{"compound": "one NH₃ molecule on free-standing monolayer 1H-MoS₂ with a vacancy of one Mo and all its six S neighbours", "system": "TS geometry for crossing the membrane", "method": "rev-vdW-DF2 on r2SCAN+rVV10 geometries", "remark": "the gas bonds to the opening on its way, and may stay there; the molecule can also react with the sheet", "size of the largest atomic moment that opposes the main one (in its PAW sphere) [μB]": 0.25, "size of the largest atomic moment (in its PAW sphere) [μB]": 0.38}
{"compound": "single Ne atom on a freestanding 1H-MoSe₂ monolayer with one Se vacancy in the top surface", "system": "TS geometry for crossing the membrane", "method": "HSE06-D3(BJ) on r2SCAN+rVV10 geometries", "remark": "bonds of the sheet break open; new bonds form within the sheet", "size of the largest atomic moment that opposes the main one (in its PAW sphere) [μB]": 0.93, "size of the largest atomic moment (in its PAW sphere) [μB]": 0.93, "calculated gap between the filled and empty levels at Γ (in a periodic sheet of 80 atoms) [eV]": 1.04}